| Crystal | System | Functional | Remark | Shortest Ru-Al distance (adsorbate Ru, surface Al) [Å] | Shortest F-Al distance (adsorbate F, surface Al) [Å] | Internal Ru-F bond length of the adsorbate [Å] |
|---|---|---|---|---|---|---|
| RuF₃ on Al-terminated RuAl(100) with 9.3 preadsorbed Al atoms per nm² | slab cell with a surface area of 1.07 nm² | rev-vdW-DF2 | a bond is so stretched that an adsorbate may be little more than its pieces; an adsorbed state may be short-lived | 2.47 | 1.73 | 2.13 |